DFT results

According to DFT-r2SCAN, LuIrAs (P-62m, #189) has a formation energy of -1.05 eV/atom.

According to r2SCAN+U+rVV10, VF4 (Cmce) has a formation energy of -2.98 eV/atom. Measurements on VF4 (P21/c) find a formation enthalpy of -1344 kJ/mol (298 K).

At the r2SCAN+rVV10 level, Al3AsO6 (P-3, #147) shows a formation energy of -2.85 eV/atom.

According to DFT-r2SCAN, Eu2Cr5O10 (P-1) has a formation energy of -2.67 eV/atom.

According to HSEsol, Tl4CdCl6 (Im-3m, #229) has a formation energy of -1.05 eV/atom.

According to DFT-r2SCAN, Ta8Ir (R-3) has a formation energy of -0.21 eV/atom.

At the DFT-r2SCAN level, LuAgAl (Pnma, #62) shows a formation energy of -0.40 eV/atom.

At the r2SCAN+rVV10 level, RbMn4SbTe3 (Cmcm, #63) shows a formation energy of -0.60 eV/atom.

At the r2SCAN+rVV10 level, Ba2SrCl6 (Immm, #71) shows a formation energy of -2.98 eV/atom.

At the DFT-r2SCAN level, RbBaNb2S6 (P-3m1, #164) shows a formation energy of -1.52 eV/atom.

According to DFT-PBE, Cs2Au2Hg (I4/mmm, #139) has a formation energy of -0.23 eV/atom.

At the r2SCAN+rVV10 level, Rb2Y2SnSe5 (P2_1/m, #11) shows a formation energy of -1.69 eV/atom.

At the DFT-r2SCAN level, NaCuF4 (C2/m) shows a formation energy of -2.11 eV/atom.

At the DFT-HSE06 level, LiAlSiO4 (Pna2_1, #33) shows a formation energy of -2.90 eV/atom. Experimentally, LiAlSiO4 (β-eucryptite) has a formation enthalpy of -2060 kJ/mol (single crystal, 298 K).

According to DFT-r2SCAN, Ti3CoOsCu (P3m1, #156) has a formation energy of -0.41 eV/atom.

According to DFT-r2SCAN, Ba4Al5Si3 (P-6m2, #187) has a formation energy of -0.42 eV/atom.